- α-quartz SiO2 (P3221, trigonal), complex of an O vacancy defect and Al at the Si position, M_tot = 0 μ_B at q = +1, M_tot = 1 μ_B at q = 0, metastable state at q = 0: DFT-r2SCAN (remark: one charge is never the lowest (negative U); one vibration describes it poorly; from an extrapolated curve; such values missed their lab check) S (q = 0, from the q = +1 geometry) 45